* ZrN (No. 225), free-standing [110] NW (diameter 0.81 nm), 14-atom Zr$_{7}$N$_{7}$ repeat unit: RPBE on rescaled r2SCAN geometries density of states at the Fermi level 0.360 states/(eV atom)
* low-density non-crystalline InGaZnO$_{4}$ (mass density 5.53 g/cm³), O atom (bonded to 1 In, 1 Ga and 1 Zn at 1.83 to 2.18 Å), sample 3, generated by quenching, no defect introduced: r²SCAN (remark: such values missed their lab check; a learned potential made the glass) quadrupole coupling C_Q of ¹⁷O 4.46 MHz, field-gradient asymmetry η 0.44
* pre-reaction complex of the gas-phase protolysis AlH(CH$_{3}$)$_{2}$ + N$_{2}$H$_{4}$ → Al(NH$_{2}$NH)(CH$_{3}$)$_{2}$ + H$_{2}$, total electron spin 0: ωB97M-V//ωB97X-D3(BJ) (remark: not checked against measurements) enthalpy at 298 K relative to the separated reactants -109.2 kJ/mol
* the reaction SiH2CH2CHCH2* → SiHCH2CHCH2* + H* on Si-terminated CoSi2(111): optB88-vdW//rev-vdW-DF2 (remark: the same calculation in rev-vdW-DF2 missed its lab check) activation barrier from the adsorbed reactant 0.27 eV
* GaAs (No. 216), biaxial tension, ε$_{xx}$ = ε$_{yy}$, σ$_{zz}$ = 0, z ⊥ (100): r²SCAN in-plane normal stress (along [010], at the highest stress, positive in tension) 11.8 GPa, in-plane normal stress (perpendicular to [010] in the plane, at the highest stress, positive in tension) 11.8 GPa, shortest Ga-As distance (among the unstrained crystal's neighbours, at the highest stress) 2.65 Å, longest Ga-As distance (among the unstrained crystal's neighbours, at the highest stress) 2.65 Å
* abstraction SiH$_{2}$Cl$_{2}$(g) + CH$_{3}$(g) → SiH$_{2}$Cl(g) + CH$_{3}$Cl(g): ωB97X-D3(BJ) activation entropy at 298 K and 1 bar (from separated reactants, doublet path) -102.4 J/(mol K), zero-point contribution to the activation enthalpy (from separated reactants, doublet path) 9.6 kJ/mol
* bulk GaAs (F-43m) in which Te substitutes for 6.25% of the As (N_Te = 1.4×10²¹ cm⁻³), non-SOC calculation, ordered array of neutral impurities, host at its undoped r2SCAN lattice constants: r²SCAN (remark: not checked against measurements; the sampled k-points may miss some valleys) Fermi level above the conduction band edge (undoped host with as many electrons in jellium) 0.868 eV
* the aqueous cleavage of the Si-O bond of Si(OH)3-OB(OH)2 (a cluster model of borosilicate glass) by OH⁻, 3 further explicit waters, etchant at 1 mol/L, associative path: ωB97M-V/C-PCM//B3LYP-D4 (remark: this method missed its lab check; the change with temperature is unreliable) log10 of the Eyring rate per bond in s⁻¹ (80 °C, 1 mol/L of etchant) 3.9
* Mo$_{2}$N (No. 141), migration of the Ni interstitial: RPBE on r2SCAN geometries (remark: not checked against measurements; the host's order may not be its lowest; the perfect host can distort, which makes this less sure; the ideal crystal is unstable in this method; a lower, rearranged form of the interstitial may be missing) migration barrier (in all three dimensions) 2.05 eV, solution energy at the highest saddle (against bulk Ni) 4.22 eV
* rutile SnO2 (P42/mnm), Y on Sn's site, with chemical potentials relative to the elements of 0 eV for Y and 0 eV for Sn: r2SCAN with HSE06 band edges (remark: not checked against measurements) formation energy with Fermi level at valence band top (charge +1) -1.80 eV, formation energy with Fermi level at valence band top (charge -1) -1.29 eV, formation energy with Fermi level in mid gap -2.71 eV
* Sn in place of one Ru atom 3.9 Å below the stepped Ru(10-15) surface: BEEF-vdW on rescaled rev-vdW-DF2 geometries (remark: the same calculation in rev-vdW-DF2 missed its lab check on pure metals) substitution energy (Sn taken from solid α-Sn, Ru returned to solid Ru) 0.59 eV
* GaSb-I, $\mathrm{Ta_{Ga}}$ defect: r2SCAN+rVV10 with HSE06 band edges (remark: a charge may not be stable) highest stable charge 1 e, lowest stable charge 0.00 e
* [Mn(HO$_{2}$)(OH)(H$_{2}$O)$_{4}$](aq), octahedral, sextet, ligand bound by 1 O, protonated at O; ligand, in any protonation state: peroxide: B3LYP-D4/C-PCM with 12 explicit outer waters mean bond length from Mn to the ligand's O 2.182 Å, mean bond length from Mn to hydroxide 2.121 Å, mean bond length from Mn to water 2.272 Å, number of hydrogen bonds donated to the outer waters 9, number of hydrogen bonds accepted from the outer waters 7
* the gas-phase dissociation SiMe2(OMe)2 → SiMe2(OMe) + OCH3: r2SCAN-D4//ωB97X-D3(BJ) (remark: not checked against measurements) bond dissociation energy at 0 K 4.84 eV
* single Mo adatom on the Ta(110) surface whose outermost layer is one-quarter Cu: r2SCAN+rVV10 (remark: this method missed its lab check on metal adatoms; the added element's arrangement is assumed) adsorption energy from the free atom (negative if bound) -4.715 eV
* Si(110), with one H on each top Si atom, reaction Si-H* + BCl3 → Si-BCl2* + HCl, 1.25 nm² cell: r2SCAN+rVV10 H-Cl distance at the transition state (a bond that the reaction forms) 1.56 Å, B-Si distance at the transition state (a bond that the reaction forms) 2.20 Å, Si-H distance at the transition state (a bond that the reaction breaks) 1.99 Å, lower bound on the transition state's imaginary frequency 739 cm-1